First-principles data

Formula  System  Functional  Remark  ΔE$_{rem}$ (minimum over sites found, any ligands supplied by the surface) [eV]
Si(111)-(2×2) with adatoms and rest atoms and 7.8 HCl nm⁻² adsorbed on the initially clean surface  removal of one surface atom as SiCl3(g), 1.53 nm^2 surface supercell  r2SCAN+rVV10  not checked against measurements; a rebuilt layer, which a real surface needn't reach; an upper bound  2.67
amorphous Si$_2$N$_2$O functionalized with 1.7 NH$_2$, 3.4 OH and 3.4 NH nm⁻², plus 3.4 adsorbed HCl nm⁻²  removal of one surface atom as H2O(g), 1.18 nm^2 surface supercell  HSE06//r2SCAN+rVV10  not checked against measurements; a rebuilt layer, which a real surface needn't reach; an upper bound; one patch of a glass that a learned potential made; the starting surface has a lower form  1.27
tetragonal SrTiO$_3$(001), SrO-ended, hydroxylated and restructured, bearing OH bridged between two Sr as well as lattice OH, with 6.6 HCl nm⁻² adsorbed  removal of one surface atom as H2O(g), 1.21 nm^2 surface supercell  RPBE//r2SCAN+rVV10  not checked against measurements; a rebuilt layer, which a real surface needn't reach; an upper bound  0.71
initially bare rutile SnO2(110), after adsorbing 4.7 HBr per nm²  removal of one surface atom as H2O(g), 1.29 nm² cell  rev-vdW-DF2//r2SCAN+rVV10  not checked against measurements; an upper bound; sensitive to the slab's thickness  1.43
initially bare monoclinic WO3(001), after replacing 0.9 O per nm² by 2 Cl each  removal of one surface atom as WO2Cl2(g), 1.08 nm² cell  rev-vdW-DF2//r2SCAN+rVV10  not checked against measurements; an upper bound  3.49
O-covered Ag(100) at a coverage of 6.0 O atoms/nm², starting from the clean surface  removal of one surface atom as Ag(g), 1.33 nm^2 surface supercell  RPBE//r2SCAN+rVV10  not checked against measurements; an upper bound  1.92
H/GaAs(110) with 5.9 H atoms nm⁻² adsorbed on the originally clean surface  removal of one surface atom as GaH(g), 1.35 nm^2 surface supercell  r2SCAN+rVV10  not checked against measurements; an upper bound  3.86
diamond(111), with one H on each top C atom, after replacing 18.3 H per nm² by F  removal of one surface atom as CF(g), 0.88 nm^2 surface supercell  rev-vdW-DF2//r2SCAN+rVV10  not checked against measurements; an upper bound  9.06